{"formula": "AlZrMg", "sg": "P-62m, #189", "xc": "r²SCAN+rVV10", "remark": "doubtful: it includes the strain energy of another functional's geometry", "energy of formation [eV/atom]": -0.25}